{"compound": "anatase TiO2 with 5 Hf for Ti in 8 formula units", "system": "one quasi-random cell, stress-free, space group P2, the ideal anatase cell's axes a ≤ b, single domain at 0 K and fixed strain", "method": "r2SCAN+rVV10 with PBEsol's Born charges and ε∞", "remark": "this method missed its lab check", "large-signal permittivity along b over ±1 MV/cm": 22.9, "field-induced polarization along b at 1 MV/cm [μC cm⁻²]": 1.94, "charged energy density for a b-axis field of 1 MV/cm [J/cm³]": 0.97}
{"compound": "Ag/1H-MoSe₂ monolayer with one upper-face Se monovacancy (one Ag atom, no substrate)", "system": "adsorption minimum, atom coming from beneath the sheet", "method": "r2SCAN+rVV10", "remark": "this method missed its lab check", "out-of-plane position relative to the sheet centre plane [Å]": -3.57}
{"compound": "α-aluminum oxide", "system": "arsenic-on-aluminum substitution, uncharged", "method": "DFT-PBEsol", "As self-force constant along the softest principal axis [eV/Å²]": 16.3, "intermediate principal on-site spring constant k_mid of arsenic [eV/Å²]": 18.9, "As self-force constant along the stiffest principal axis [eV/Å²]": 18.9}
{"compound": "CHOH(ad) on a Ru(0001) slab preloaded with 1.3 C5H4Et groups per nm²", "system": "simulation cell of 1.59 nm² in the surface plane", "method": "rev-vdW-DF2", "remark": "an adsorbed state may be short-lived", "q_Bader(ads) [e]": -0.48, "adsorption-induced work function change [eV]": -0.16, "largest harmonic frequency of the adsorbed species [1/cm]": 3478}
{"compound": "a-In–Ga–Zn–O with cation ratio In:Ga:Zn = 4:2:3", "system": "O atom (bonded to 2 In and 1 Zn; to 3 In and 1 Zn without the defect; 2.52 Å from the defect) at an O vacancy holding two H (charge +2; as one H on metal and a hydroxyl; the missing O was bonded to 1 In, 1 Ga and 2 Zn; nearest metals Ga at 1.8 Å, Zn at 2.1 Å, In at 2.5 Å, Zn at 2.9 Å and Zn at 3.5 Å)", "method": "DFT-r2SCAN", "remark": "such values missed their lab check; a learned potential made the glass", "electric quadrupole coupling constant C_Q of the O-17 nucleus [MHz]": 4.91, "η_Q": 0.17}
{"compound": "HI* → H* + I* on Si-terminated NbSi₂(10-12)", "method": "RPBE//rev-vdW-DF2", "remark": "the surface itself rearranges", "reaction barrier measured from the adsorbed reactant [eV]": 0.17, "energy of the activated complex relative to the reactant in the gas phase [eV]": 0.26}
{"compound": "two-atom system of uncharged B and Br in free space", "system": "lowest state found, E(AB) − E(A) − E(B)", "method": "scalar-relativistic PBE0", "remark": "not checked against measurements", "potential energy of interaction with the atoms 0.125 Å apart [eV]": 8359.1, "potential energy of interaction with the atoms 0.15 Å apart [eV]": 6030.7, "potential energy of interaction with the atoms 0.2 Å apart [eV]": 3447.7, "potential energy of interaction with the atoms 0.25 Å apart [eV]": 2183.7, "potential energy of interaction with the atoms 0.3 Å apart [eV]": 1494.6, "potential energy of interaction with the atoms 0.35 Å apart [eV]": 1061.1}
{"compound": "SiHBr₃ on Mo(110)", "method": "rev-vdW-DF2", "remark": "some starts fell apart, so it may be short-lived", "ΔE_ZPE,ads [eV]": -0.03, "q_Bader(ads) [e]": -0.26, "change in work function due to adsorption of one adsorbate per 1.12 nm² [eV]": -0.95, "largest harmonic frequency of the adsorbed species [1/cm]": 2094}
{"compound": "α-cristobalite SiO2(101) with 4.9 Si-CH3 per nm²", "system": "recoil ejection of CH3 from the surface, single trajectory, recoil energy 4.817 eV, whole CH₃ group kicked along the outward surface normal, 1 C–Si bond to the surface, group's C atom 0.70 Å below the topmost atom, 1.63 nm² cell, 0 K", "method": "r2SCAN molecular dynamics", "greatest atomic displacement in the substrate at the instant the recoiling CH₃ escapes [Å]": 0.44}
{"compound": "polar Pca2_1 HfO₂(001) slab between the Nb faces of two NbN(111) electrodes shorted together", "system": "monodomain film of 8 cation layers, rocksalt NbN electrodes strained to the film lattice, sharp interfaces, P relative to cubic fluorite", "method": "TASK on r2SCAN+rVV10 geometries", "remark": "not checked against measurements", "E_⊥ in the film (normal to the film plane, negative if opposing P) [MV/cm]": 4.0}
{"compound": "gas-phase reaction Ta(NEt)(OMe)3 → Ta(NEt)(OMe)2 + OMe", "method": "PBE0-D3(BJ)", "remark": "not checked against measurements", "DH_298 (bond dissociation enthalpy) [kJ mol⁻¹]": 450.9, "ΔS(298 K, 1 bar) for the reaction [J/(mol K)]": 182}
{"compound": "a free-standing (001) film of 12 cation layers cut from tetragonal (P42/nmc) ZrO2", "system": "indexed on a 3.6 × 3.6 × 5.2 Å cell, bare", "method": "r2SCAN+rVV10", "remark": "not checked against measurements", "surface energy per unit area (mean of both faces) [J/m^2]": 1.65, "E_rel (reference: bulk monoclinic P21/c) [meV per cation]": 282.7, "energy of the parent bulk crystal relative to the bulk monoclinic (P21/c) phase [meV per cation]": 60.9, "magnitude of the vacuum potential step across the slab [eV]": 0.00}
{"compound": "gas-phase reaction CoCp(CO) + Si(OH)(NH2)3 → CoH(OSi(NH2)3)Cp(CO)", "system": "second reactant: a molecular model of a silanol on nitride; surface modeled: silicon nitride", "method": "r2SCAN-D4//ωB97X-D3(BJ)", "remark": "not checked against measurements", "ΔH of reaction at 298 K [kJ mol⁻¹]": -8.1}
{"compound": "second transition state in the aqueous oxidation of the Ge-Ge bond of GeH(OH)2-GeH3 (a cluster model of germanium) by H2O2", "system": "3 further explicit waters, etchant at 1 mol/L, multistep oxidation; at this point: Ge-O forms, Ge-Ge breaks and O-O breaks", "method": "ωB97M-V/SMD//B3LYP-D4", "Wiberg bond index of the Ge–Ge bond to the leaving group": 0.76, "central Ge atomic charge (IAO) [e]": 1.12, "intrinsic atomic orbital (IAO) charge of the departing germanium [e]": 0.25}
{"compound": "gaseous PdOCl⁺", "system": "triplet, cation of: chlorooxopalladium", "method": "ωB97X-D3(BJ)", "zero-point energy E_ZP [eV]": 0.064}
{"compound": "reaction SiCH3* → CH3* + Si* on Si-terminated tetragonal MoSi2(112)", "method": "rev-vdW-DF2", "remark": "this method missed its lab check; the surface itself rearranges", "reaction barrier measured from the adsorbed reactant [eV]": 1.03}